First-principles data

Crystal & Symmetry & Theory & Result \\
\hline
orthorhombic Ba2AgCoN2 & Pmmm, #47 & r2SCAN & bulk modulus 74 GPa \\
monoclinic Mn2Cr3O12 & P21/c, #14 & r2SCAN & density 3.26 g/cm³; energy above competing phases 44 meV/atom; cohesive energy 4.85 eV/atom \\
monoclinic La6FeTl2 & C2/m, #12 & r²SCAN+rVV10 & density 7.77 g/cm³; energy above competing phases 51 meV/atom; cohesive energy 4.13 eV/atom; states at Fermi level 0.72 per eV per atom \\
tetragonal TbZrPt6 & P4/mmm, #123 & r2SCAN & formation energy -1.12 eV/atom \\